When the reaction AlF(OH)2(g) → AlF(OH)(g) + OH(g) is calculated with ωB97M-V//ωB97X-D3(BJ) (remark: not checked against measurements), the bond dissociation energy (BDE) at 0 K is 5.52 eV.
We ran ωB97M-V//ωB97X-D3(BJ) on homolytic Mo–allyl bond cleavage in gas-phase Mo(allyl) (remark: not checked against measurements) and found that its bond dissociation energy (BDE) at 0 K is 1.77 eV.
We ran CCSD(T)//ωB97X-D3(BJ) on the vapor-phase elimination of atomic H from HfH3 to give HfH2 (remark: not checked against measurements) and found that its bond dissociation energy (BDE) at 0 K is 3.13 eV.
We ran r2SCAN-D4//ωB97X-D3(BJ) on the Cu + Cl dissociation channel of the isolated CuCl molecule (remark: not checked against measurements) and found that its bond dissociation energy (BDE) at 0 K is 3.76 eV.
When the reaction TiF4(OH2)(g) → TiF4(g) + H2O(g) is calculated with B2GP-PLYP-D3(BJ)//ωB97X-D3(BJ) (remark: not checked against measurements), the bond dissociation energy (BDE) at 0 K is 0.47 eV.
We ran B2GP-PLYP-D3(BJ)//ωB97X-D3(BJ) on the gas-phase dissociation MoOCl(OtBu) → MoOCl + OtBu (remark: not checked against measurements) and found that its bond dissociation energy (BDE) at 0 K is 4.43 eV.
When the gas-phase dissociation Si(OMe)4 → Si(OMe)3 + OCH3 is calculated with B2GP-PLYP-D3(BJ)//ωB97X-D3(BJ) (remark: not checked against measurements), the bond dissociation energy (BDE) at 0 K is 5.31 eV.
We ran PBE0-D3(BJ)//ωB97X-D3(BJ) on the gas-phase dissociation SnMeF3 → SnF3 + CH3 (remark: not checked against measurements) and found that its bond dissociation energy (BDE) at 0 K is 2.96 eV.